Simulation summary

[r2SCAN+rVV10] BrHPaSe (R3m): magnetization M = 0.2 Bohr magnetons per atom